DFT results

DFT-r2SCAN gives Ga2Co3Fe in P4/mmm, No. 123 (remark: 76% if the elements aren't told apart) a share of the equilibrium shape on its main form of face of 39 %.
r2SCAN+rVV10 gives Al2InSb3 in P3m1, No. 156 a computed band gap of 1.0 eV.
DFT-HSE06 gives Sc2VO5 in Cmcm a net magnetic moment of 0.0 μB/atom.
r2SCAN+rVV10 gives a neutral Ca vacancy in Tl2CaTe2 in R-3m a change of the net moment by a vacancy of 0.00 μB.